Computed values

1. Si(100)(2×1) with 0.5 ML OH and 0.5 ML H paired on each dimer, with OH confined to one side of the row, C atom (bonded to 3 H and C; one of 3 alike) of intact adsorbed GaEt3, areal coverage of 0.85 per square nanometer: r²SCAN on r²SCAN+rVV10 geometries initial-state Bader charge of C (no core hole) 0.06 e, QTAIM charge of C in the presence of the core hole, including the hole's charge -1.09 e, screening electrons gained by the adsorbate with the core hole (Bader count, which overstates charge transfer) 0.08, max–min spread in initial-state C 1s chemical shifts among like atoms 0.09 eV